Computed values

Compound & Symmetry & Theory & Result \\
\hline
cubic IrRhCdGa & F-43m & rSCAN & E_form -0.28 eV per atom \\
monoclinic Ga3AlNSb2As & Pm & r2SCAN & volumetric mass density 5.423 g/cm3; mean nearest-neighbour distance 2.263 Å; lattice parameter along the a axis 6.467 Å; length of lattice vector b 3.900 Å; unit cell dimension c 6.904 Å; angle β between the conventional lattice vectors a and c 90.75 degrees \\
trigonal NiCo2Ge2 & P3m1 & PBEsol & ρλ figure of merit for basal-plane transport 8.593 10⁻¹⁶ Ω m²; ρλ figure of merit for c-axis transport 18.79 10⁻¹⁶ Ω m²; Poisson's ratio (Voigt–Reuss–Hill average) 0.329; speed of sound (longitudinal, polycrystalline) 5.832 km s⁻¹; polycrystalline transverse sound velocity 2.942 km s⁻¹; Debye temperature derived from elastic moduli 423.5 K \\
tetragonal ordered Ba0.5Sr0.5O & P4/mmm & r2SCAN+D3(BJ) & volume 19.2 Å³ per atom \\